DFT results

Calculations on Au2 In1 Sb1 (R3̄m) (+2.4% uniaxial strain along [1-100]) with HSE06 hybrid DFT yield a volume of 22.9 Å³/atom.

With SCAN+rVV10, we obtain for Sn1 Ti1 Zr2 (P4/mmm) a volume of 20.5 Å³/atom.